First-principles data

We ran PBEsol on Cu2PS4 (I-42m, #121) (-1.2% (001) biaxial strain) and found that its DOS within ~0.2 eV of E_F is 0.820 states/eV per atom, its E_strained − E_unstrained is 0.427 meV/atom and its mean in-plane stress (negative in compression) is -0.333 GPa.
When PdPtSr4 (C2/m, #12) is calculated with optB88-vdW, the average volume per atom is 39 Å3/atom.
We ran BEEF-vdW on SeTe3Zn4 (Amm2, #38) and found that its average volume per atom is 30 Å3/atom.
We ran B1WC on AlN2Sc (P4/nmm, #129) and found that its calculated lowest direct bandgap is 1.264 eV.